Simulation summary

Q: What does GGA-PBEsol give for the (100) AuI2Rb3 surface (I4/mmm) (thickness t = 5.1 Å)?
A: The E_vac − E_CBM is 1.80 eV.

Q: What does r²SCAN give for the (11-20) HgMgTe2 surface (P3m1) (thickness t = 9.2 Å)?
A: The E_vac − E_CBM is 3.91 eV.

Task: estimate the r²SCAN result for the (11-20) La2O6PtZn surface (R-3) (thickness t = 5.7 Å).
Answer: E_vac − E_CBM 4.95 eV

Q: What does TASK give for the (100) HgS3Se2Zn4 surface (Imm2) (thickness t = 7.9 Å)?
A: The E_vac − E_CBM is 3.47 eV.

Task: estimate the TASK result for a 2D sheet of Ge2SeTe (Pmc21) (2-layer) (remark: doubtful: the cells may differ in a second way, such as a distortion that only some of them made, so their differences needn't come from the stated change).
Answer: E_vac − E_CBM 3.11 eV

Task: estimate the PBEsol+D3 result for the (11-20) facet of rubidium calcium trichloride (RbCaCl3) (R3c) (thickness t = 3.8 Å).
Answer: E_vac − E_CBM 1.53 eV

Q: What does DFT-LDA give for the (11-20) AsGa3In2Sb4 surface (R3m) (thickness t = 6.6 Å)?
A: The E_vac − E_CBM is 4.58 eV.

Task: estimate the DFT-LDA result for the (001) Ba5P4 surface (Cmce) (thickness t = 16.7 Å).
Answer: E_vac − E_CBM 1.64 eV

Q: What does GGA-PBEsol give for the (11-20) Br6CrMgRb surface (P312) (thickness t = 10.0 Å)?
A: The E_vac − E_CBM is 5.39 eV.

Task: estimate the r²SCAN result for the (11-20) surface of CaLaPTe (R3m) (15.1 Å film).
Answer: E_vac − E_CBM 3.02 eV

Q: What does HSE give for the (010) Cd2Hg2STe3 surface (Cm) (thickness t = 6.7 Å)?
A: The E_vac − E_CBM is 3.95 eV.

Task: estimate the rMS-RPBEl result for the (100) Cd2SSe surface (Pmmn) (thickness t = 7.8 Å).
Answer: E_vac − E_CBM 4.56 eV

Q: What does DFT-LDA give for the (11-20) surface of Pb5STe4 (R-3m) (9.0 Å film)?
A: The E_vac − E_CBM is 4.07 eV.

Task: estimate the r²SCAN result for the (10-10) Pb3S2Se4Sn3 surface (P-3m1) (thickness t = 3.6 Å).
Answer: E_vac − E_CBM 3.78 eV

Task: estimate the HSE result for the (010) surface of Mn2HfWO8 (Cmmm) (7.0 Å film) (remark: not the ground state).
Answer: E_vac − E_CBM 4.88 eV

Task: estimate the N12-SX result for the (11-20) surface of K3Cl2I (P-3m1) (6.9 Å film).
Answer: E_vac − E_CBM 1.40 eV

Q: What does r²SCAN give for the (110) Br2Cl4Cs2Hf surface (C2/m) (thickness t = 12.7 Å)?
A: The E_vac − E_CBM is 2.04 eV.

Q: What does HSE give for the (11-20) La2NiO6Ti surface (R-3) (thickness t = 5.6 Å) (remark: not the ground state)?
A: The E_vac − E_CBM is 2.04 eV.

Task: estimate the GGA-PBEsol result for the (010) AlGaN2 surface (Pna21) (thickness t = 9.4 Å).
Answer: E_vac − E_CBM 3.49 eV

Task: estimate the r2SCAN+rVV10 result for the (010) PbSe6Sn5 surface (C2/m) (thickness t = 12.7 Å).
Answer: E_vac − E_CBM 3.96 eV

Task: estimate the TASK result for the (110) BeHgS2 surface (I-42d) (thickness t = 3.8 Å).
Answer: E_vac − E_CBM 3.30 eV

Q: What does MS0 give for the (11-20) surface of Pb2SnSeTe2 (P3m1) (6.7 Å film)?
A: The E_vac − E_CBM is 4.00 eV.

Q: What does r2SCAN+D3(BJ) give for a sheet of B7N4P3 (Cm) (2 layers) (remark: doubtful)?
A: The E_vac − E_CBM is 3.30 eV.

Task: estimate the r2SCAN+SOC result for the (100) GeO4Ti surface (I-4m2) (thickness t = 7.4 Å).
Answer: E_vac − E_CBM 4.09 eV